Calculated properties

At the r2SCAN level, GaAsO4 (space group Cmmm) shows a density of 6.06 g/cm³, an energy above competing phases of 34 meV/atom and a cohesive energy of 4.46 eV/atom. When GaAsO4 (hexagonal, P3121) is measured, the density is 4.2 g/cm³.
According to VASP (PBEsol), GeO₂ grown in a hydrogen ambient (10^−4 bar, 700 °C, anion share 1) with Al at a doping level of 10^20 cm⁻³ (remark: hydrogen from H2 or its compound with the anion, whichever gives it the lower chemical potential) has a Fermi level at 300 K of -0.00573 eV, a log10 of the compensating charge per cm³ of 13.67 and a supersaturation of -0.244 eV.
At the r2SCAN level, Gd₂ZrC₂Cl (space group P-3m1) shows a density of 7.37 g/cm³, an energy above competing phases of 40 meV/atom, a cohesive energy of 6.19 eV/atom and a states at Fermi level of 0.20 per eV per atom.
According to r2SCAN+rVV10, Lu₃Y₃Th₂Rh₈ (space group Pm-3m) has a volume of 19.9 Å³ per atom.